Formula & System & Functional & Remark & Result \\
\hline
thermal ALD of CuAl on Al/Cu-terminated η2-CuAl(001) (axes b < c < a) from [Cu(iPr-amd)]2, then Al(CH3)2Cl, then H2 & doses: 10 Pa for 2 s then 100 Pa for 10 s then 100 Pa for 10 s, with 5 s purges, iPr-amd: N,N'-diisopropylacetamidinate & a mean-field microkinetic model on RPBE//rev-vdW-DF2 (worse than guessing on published processes) & this model missed its lab check; growth from the precursor alone may be false; the precursor already loosens a ligand as it lands; the model has no sink for the precursor's carbon, so any that stays limits growth; saturation is unsure, as dense layers rebuild the surface; no growth of CuAl, with solid C favoured; that may be false, as this functional puts deposition too far uphill; not yet steady & net Al GPC at 200 °C -0.012 atoms/nm²; net Cu GPC at 200 °C 0.12 atoms/nm² \\
thermal ALD of CuAl2 on Al/Cu-terminated θ-CuAl2(101) from Cu(dmap)2, then Al(N(CH3)2)3, then H2 & doses: 10 Pa for 2 s then 100 Pa for 10 s then 100 Pa for 10 s, with 5 s purges, dmap: 1-dimethylamino-2-propoxide & a mean-field microkinetic model on rev-vdW-DF2 (worse than guessing on published processes) & this model missed its lab check; the precursor already loosens a ligand as it lands; the model has no sink for the precursor's carbon, so any that stays limits growth; saturation is unsure, as dense layers rebuild the surface; no growth of CuAl2; that may be false, as this functional puts deposition too far uphill; the co-reactant alone keeps depositing its own metal; not yet steady & net Al GPC at 300 °C 0.00 atoms/nm²; net Cu GPC at 300 °C 0.036 atoms/nm² \\